First-principles data

crystal & space group & system & functional & remark & result \\
\hline
ZrV2 & P63/mmc & (10-10) surface, 13.4 Å film & BEEF-vdW & - & density of states within about 0.2 eV of the Fermi level 1.594 states/eV per atom \\
Mn-Ag-Al compound Mn2AgAl3 & P4/mmm, #123 & (110) slab, 7.8 Å film & r2SCAN & doubtful & density of states within about 0.2 eV of the Fermi level 0.482 states/eV per atom \\
LaSc2In3 & P4/mmm & (101) surface, 10.3 Å film & v2-sregTM & - & density of states within about 0.2 eV of the Fermi level 0.845 states/eV per atom \\
TiPtGe2 (titanium platinum germanide) & Pmc21, #26 & (110) slab, 8.9 Å film & LDA & - & density of states within about 0.2 eV of the Fermi level 0.614 states/eV per atom \\
CuAl2Se4 (copper aluminum selenide) & I-42m, #121 & (101) slab, 9.5 Å film & PBEsol & - & density of states within about 0.2 eV of the Fermi level 0.680 states/eV per atom \\
Pt-Au compound PtAu & Cmmm, #65 & (100) slab, 9.7 Å film & HSEsol & doubtful & density of states within about 0.2 eV of the Fermi level 0.421 states/eV per atom \\
V-Pd compound VPd & - & (001)-cut slab, about 12 Å thick, with Ag for the outermost Pd & LDA & doubtful & density of states within about 0.2 eV of the Fermi level 1.206 states/eV per atom \\
Mo-Pt-Pd compound MoPtPd & Imm2, #44 & - & r2SCAN-L & - & density of states within about 0.2 eV of the Fermi level 0.679 states/eV per atom; mean Fermi velocity 4.598 10⁵ m/s \\
Rh2Pt3 & I4/mmm & (001) surface, 9.7 Å film & AM05 & - & density of states within about 0.2 eV of the Fermi level 1.902 states/eV per atom \\
Nb-Co-In compound Nb2Co2In & P4/mbm, #127 & (100) slab, 10.5 Å film & vdW-DF & - & density of states within about 0.2 eV of the Fermi level 0.924 states/eV per atom \\
Mg-Au-Ag compound Mg3AuAg2 & - & (101)-cut slab, about 9 Å thick ({310} on the underlying cubic axes), with Li for the outermost Ag & TM & - & density of states within about 0.2 eV of the Fermi level 0.409 states/eV per atom \\
Y-Sc-Ir-Zn compound YScIrZn & - & (110)-cut slab, about 10 Å thick & BEEF-vdW & - & density of states within about 0.2 eV of the Fermi level 0.813 states/eV per atom \\
Sc-Ru-Fe compound Sc4Ru3Fe & I4/mmm, #139 & - & r2SCAN & - & density of states within about 0.2 eV of the Fermi level 0.589 states/eV per atom; spin polarisation near the Fermi level -12.14 %; largest spin moment on one atom 2.798 μB \\
hafnium(III) nitride (HfN) & P63/mmc, #194 & (10-10) slab, 10.8 Å film & HISS & - & density of states within about 0.2 eV of the Fermi level 0.299 states/eV per atom \\
V-Rh compound V7Rh & I4/mmm, #139 & (100) slab, 6.3 Å film & HSE06 & - & density of states within about 0.2 eV of the Fermi level 0.864 states/eV per atom \\
La-Ag-Cu compound LaAgCu & - & (110)-cut slab, about 8 Å thick (on the ordered crystal's own axes) & HISS & - & density of states within about 0.2 eV of the Fermi level 0.559 states/eV per atom \\
Sr-Pd-Ga compound SrPd2Ga & P63/mmc, #194 & (10-10) slab, 3.8 Å film & r2SCAN+SOC & - & density of states within about 0.2 eV of the Fermi level 0.571 states/eV per atom \\
Sc2Ni6Si (scandium nickel silicide) & P-3m1, #164 & (0001) slab, 21.2 Å film & SG4 & - & density of states within about 0.2 eV of the Fermi level 0.510 states/eV per atom \\
Ba-Au-Cu compound Ba3Au4Cu2 & C2/m, #12 & (110) slab, 8.5 Å film & HSE06 & - & density of states within about 0.2 eV of the Fermi level 0.325 states/eV per atom \\
Au-Ag-Sn compound AuAg4Sn & - & (010)-cut slab, about 9 Å thick (on the ordered crystal's own axes), with In for the outermost Sn & r2SCAN & - & density of states within about 0.2 eV of the Fermi level 0.368 states/eV per atom \\
Rh3Ga & Pm-3m & - & OFR2 & - & density of states within about 0.2 eV of the Fermi level 1.123 states/eV per atom; mean Fermi velocity 2.961 10⁵ m/s \\
ScTi2PtN & I4/mcm & (100) surface, 5.7 Å film & GAM & - & density of states within about 0.2 eV of the Fermi level 0.905 states/eV per atom \\
Fe5Si (iron silicide) & P-3m1, #164 & (10-10) slab, 6.8 Å film & EV93 & - & density of states within about 0.2 eV of the Fermi level 0.802 states/eV per atom; spin polarisation near the Fermi level -32.69 %; largest spin moment on one atom 2.655 μB \\
Fe-Ni compound Fe7Ni2 & P-3m1, #164 & (0001) slab, 14.6 Å film & r2SCAN & - & density of states within about 0.2 eV of the Fermi level 0.714 states/eV per atom; spin polarisation near the Fermi level -62.23 %; largest spin moment on one atom 3.026 μB \\